First-principles data

a-SiO2 with a surface OH coverage of 4.1 per nm², tris(acetylacetonato)ruthenium adsorbed on a full inhibitor layer of (dimethylamino)trimethylsilane (bound by SiMe3(NMe2) + H* → SiC3H9* + C2H7N; 2.8 per nm²), less one molecule per cell,, 1.45 nm² periodic slab, gas held at 10 Pa by transition-state theory on HSE06-D3(BJ)//r²SCAN+rVV10 (remark: not checked against measurements; crowded by its periodic images; one patch of a glass that a learned potential made; the slab has a lower form; with estimated vibrations) => log10 of the equilibrium fractional coverage by the intact molecule, ignoring reactions (250 °C) -7.1